Calculated properties

Compound  Symmetry  Method  Result
Sc6MgZn5  Immm  r2SCAN  Sc 3d partial density of states at the Fermi level per eV per Sc atom 1.22; Zn 3d partial density of states at the Fermi level per eV per Zn atom 0.020
Pt4Cu3Al2  P-3m1  r2SCAN  Pt 5d partial density of states at the Fermi level per eV per Pt atom 0.17; Cu 3d partial density of states at the Fermi level per eV per Cu atom 0.088; Al 3p partial density of states at the Fermi level per eV per Al atom 0.22
RhPd2Pt2  C2/m  r2SCAN  Rh 4d partial density of states at the Fermi level per eV per Rh atom 1.48; Pd 4d partial density of states at the Fermi level per eV per Pd atom 0.95; Pt 5d partial density of states at the Fermi level per eV per Pt atom 1.20
ScCoAl  Pnma  r2SCAN  Sc 3d partial density of states at the Fermi level per eV per Sc atom 0.44; Co 3d partial density of states at the Fermi level per eV per Co atom 0.52; Al 3p partial density of states at the Fermi level per eV per Al atom 0.31